DFT results

When the bond scission of adsorbed N2H4 that gives NH2NH* and H* on ruthenium (10-11) is calculated with rev-vdW-DF2 (remark: this method missed its lab check), the ETS − EIS, with the adsorbed reactant as initial state is 0.73 eV and the TS energy vs. gas-phase reactant is -1.10 eV.